With r²SCAN, we obtain for BaMgAuGa2 (Imm2) a dimensionless electron–phonon coupling λ_el-ph of 0.472 and an electron mean free path at 300 K of 6.290 nm.
Calculations on orthorhombic La2NiSi3 (Pmm2, orthorhombic) with r²SCAN (remark: doubtful) yield a dimensionless electron–phonon coupling λ_el-ph of 0.375.
Calculations on orthorhombic Al3GeLa2 (Pmm2, orthorhombic) with r²SCAN yield a dimensionless electron–phonon coupling λ_el-ph of 0.360 and an electron mean free path at 300 K of 6.302 nm.
Calculations on orthorhombic TiW3 (Pmm2, orthorhombic) with GGA-PBEsol yield a dimensionless electron–phonon coupling λ_el-ph of 0.510 and an electron mean free path at 300 K of 2.957 nm.
Calculations on monoclinic MoSi6TiZr (P2, monoclinic) with r²SCAN yield a dimensionless electron–phonon coupling λ_el-ph of 0.262 and an electron mean free path at 300 K of 12.82 nm.
Calculations on cubic CuHfMgZn (F-43m, cubic) with r²SCAN yield a dimensionless electron–phonon coupling λ_el-ph of 0.320 and an electron mean free path at 300 K of 9.136 nm.
Calculations on cubic IrNbTa2 (Fm-3m, cubic) with GGA-PBEsol yield a dimensionless electron–phonon coupling λ_el-ph of 0.325 and an electron mean free path at 300 K of 17.92 nm.
Calculations on orthorhombic AuPtY2 (Amm2, orthorhombic) (at the lattice parameters of Y2PtCu) with r²SCAN yield a dimensionless electron–phonon coupling λ_el-ph of 0.289 and an electron mean free path at 300 K of 9.564 nm.
With GGA-PBEsol, we obtain for tetragonal Al2NP (P-4m2, tetragonal) (under uniaxial strain of -2.4% in the [100] direction) (remark: doubtful) a dimensionless electron–phonon coupling λ_el-ph of 0.279.
With GGA-PBEsol, we obtain for IrO2 (P42/mnm) (+1% uniaxial strain along [100]) a dimensionless electron–phonon coupling λ_el-ph of 0.155 and an electron mean free path at 300 K of 16.31 nm.
With GGA-PBEsol, we obtain for orthorhombic MoPtRuW (Pmmm, orthorhombic) (at the lattice parameters of NbMoRuPt) a dimensionless electron–phonon coupling λ_el-ph of 0.513 and an electron mean free path at 300 K of 7.635 nm.
Calculations on orthorhombic BaCuInSn2 (Imm2, orthorhombic) (at the lattice parameters of BaPtInSn2) with GGA-PBEsol yield a dimensionless electron–phonon coupling λ_el-ph of 0.355 and an electron mean free path at 300 K of 9.524 nm.
Calculations on orthorhombic Mg3NiRh2 (Cmmm, orthorhombic) with r²SCAN yield a dimensionless electron–phonon coupling λ_el-ph of 0.140 and an electron mean free path at 300 K of 19.03 nm.
Calculations on Zr2C (Fd-3m) (on the lattice of Ti2C) with GGA-PBEsol yield a dimensionless electron–phonon coupling λ_el-ph of 0.309 and an electron mean free path at 300 K of 6.927 nm.
With r²SCAN, we obtain for cubic GaNiSn (F-43m, cubic) a dimensionless electron–phonon coupling λ_el-ph of 0.343 and an electron mean free path at 300 K of 14.56 nm.
With r²SCAN, we obtain for TaTiW2 (Imm2) a dimensionless electron–phonon coupling λ_el-ph of 0.492 and an electron mean free path at 300 K of 5.831 nm.
With r²SCAN, we obtain for ScNi4Ga (F-43m) a dimensionless electron–phonon coupling λ_el-ph of 0.460 and an electron mean free path at 300 K of 2.872 nm.
With r²SCAN, we obtain for CSZr2 MAX phase (P6_3/mmc, hexagonal) (under biaxial strain of +3% in the (10-10) plane, other dimensions fixed) a dimensionless electron–phonon coupling λ_el-ph of 0.175 and an electron mean free path at 300 K of 16.08 nm.
With GGA-PBEsol, we obtain for cubic HfK2O6Ru (Fm-3m, cubic) (at the lattice parameters of K2NbRuO6) a dimensionless electron–phonon coupling λ_el-ph of 0.126 and an electron mean free path at 300 K of 14.37 nm.
Calculations on orthorhombic IrMgZn (Imma, orthorhombic) with r²SCAN yield a dimensionless electron–phonon coupling λ_el-ph of 0.385 and an electron mean free path at 300 K of 7.122 nm.
With GGA-PBEsol, we obtain for AgAl3 (C2/c) a dimensionless electron–phonon coupling λ_el-ph of 0.467 and an electron mean free path at 300 K of 11.35 nm.
Calculations on TiMoGe4 (C2/m) (on the lattice of VMoGe4) with r²SCAN yield a dimensionless electron–phonon coupling λ_el-ph of 0.290 and an electron mean free path at 300 K of 10.29 nm.
Calculations on cubic AlCuPtTi (F-43m, cubic) (at the lattice parameters of TiNiCuAl) with GGA-PBEsol (remark: doubtful) yield a dimensionless electron–phonon coupling λ_el-ph of 0.322 and an electron mean free path at 300 K of 4.413 nm.
Calculations on Ru7Rh (Fmm2) with r²SCAN yield a dimensionless electron–phonon coupling λ_el-ph of 0.469 and an electron mean free path at 300 K of 7.353 nm.